DFT results

Bi2TiO5 (Cmc21, orthorhombic) / DD-PBE0 / calculated largest spacing between adjacent energy levels near the Fermi level: 4.247 eV / calculated occupied-unoccupied gap: 4.247 eV
BaAg2AlSe4(010) surface (I222, orthorhombic), 10.7 Å thick / r²SCAN / mean distance to the closest neighbouring atom: 2.546 Å / geometric slab thickness excluding atomic radii: 10.04 Å / closest atom–atom distance: 2.370 Å
HfZr4Se7Te3 (P3m1), neutral Se vacancy (site 2 of 7), 45-atom cell, from the pure elements / r2SCAN+D3(BJ) / defect formation energy: 4.14 eV
Pt3AuZn2 (P4/mmm, tetragonal), neutral platinum vacancy (V_Pt) (next to 4 Au, 4 Pt and 4 Zn), 24 atoms per supercell / r²SCAN / mean density of states in a window of roughly ±0.4 eV centred on EF: 0.303 states/eV per atom
Sc7InN8 (Pmmm, orthorhombic), neutral nitrogen vacancy (V_N) (site 2 of 5), 32 atoms per supercell / HSE / calculated largest spacing between adjacent energy levels near the Fermi level: 0.619 eV / calculated occupied-unoccupied gap: 0.000 eV
Al5S8 (F-43m, cubic), carbon at the sulfur position (C_S) (3-fold site), 1/32 substitution / GGA-PBEsol / mean density of states in a window of roughly ±0.4 eV centred on EF: 0.002 states/eV per atom
InAl3SbAs3 (P1) / PET-OMat-S (machine-learned potential) / E_form: -0.32 eV/atom
NbMo2CrC2 (P3m1), Ta substituting for Nb, 1 in 4 / LDA (remark: doubtful: the average over energy may be far from the value at the Fermi level itself, and can even change the other way) / mean density of states in a window of roughly ±0.4 eV centred on EF: 0.598 states/eV per atom
Rh5AuIn4 (P4/mmm, tetragonal), silver at the rhodium position (Ag_Rh) (next to 8 In and 6 Rh), 1/20 substitution / N12 / mean density of states in a window of roughly ±0.4 eV centred on EF: 0.561 states/eV per atom
Cd5S2Se3(11-20) surface (R3m, rhombohedral), 8.5 Å thick / rev-vdW-DF2 / calculated direct band gap: 1.431 eV
cesium selenide (Cs2Se) (Fdd2, orthorhombic), (010) facet, 14.4 Å thick / HISS / calculated electronic band gap: 2.54 eV
BaMg2S3(010) surface (Immm, orthorhombic), 5.2 Å thick / r²SCAN / γ_surf: 0.41 J m-2
TaNbCrRu(110) surface (P4mm, tetragonal), 10.9 Å thick / WC / electron work function: 4.63 eV
Cd4Zn6Se3STe6 (Cm, monoclinic) / r²SCAN / orientationally averaged effective hole mass (harmonic average): 0.288 m_e / excess enthalpy over a mechanical mixture of R3m Cd2Zn3S2Te3 and R3m Cd2Zn3Se2Te3: 5.606 meV/atom
Ga8PAs4Sb3 (R3m), neutral P-on-Sb antisite (site 1 of 3), 48-atom cell, from the pure elements / HSE (remark: doubtful: it includes the strain energy of another functional's geometry) / defect formation energy: -0.68 eV
GeSSe (Pmm2, orthorhombic), 2D sheet, 3-layer / HISS (remark: doubtful) / electron affinity χ: 3.63 eV